DFT results

La₆Bi₃Te₂Se [#12] / r²SCAN+rVV10 / mean Bader basin volume V_Bader of La: 24.9 Å3 / mean Bader basin volume V_Bader of Bi: 45.7 Å3 / mean Bader basin volume V_Bader of Te: 43.1 Å3 / mean Bader basin volume V_Bader of Se: 36.4 Å3
K2PbMnI6 [R-3] / r²SCAN+U+rVV10 / first-neighbor distance r(Mn–I): 2.92 angstrom / first-neighbor distance r(Pb–I): 3.21 angstrom / first-neighbor distance r(K–I): 3.46 angstrom